Calculated properties

TiW₆ (R3̄m) by optPBE-vdW -> density of states within about 0.4 eV of the Fermi level 0.471 states/eV per atom
Ca₅Ge₃O₁₁ (P1̄) by DFT (LDA) -> computed widest gap near the Fermi level 3.408 eV, computed gap between filled and empty levels 3.408 eV
Hf₂Co₄Ga₃ (C2/m), (010) face, 6.4 Å thick layer by DFT-PBEsol -> work function 4.42 eV
NbPtSi (Pnma), (010) surface, 5.7 Å film by r2SCAN+SOC -> work function 4.61 eV